{"formula": "NaYbNiWO₆", "sg": "P2₁", "xc": "r2SCAN+U", "electron density-of-states effective mass [m_0]": 33, "conduction-band effective DOS at 300 K [per cm³]": 4.8e+21, "energy separation to the next conduction band of the same spin [eV]": 0.00, "effective mass (holes) [m_0]": 6.9, "m*_DOS,h [m_0]": 6.1, "valence band effective density of states N_v at 300 K [per cm³]": 3.8e+20}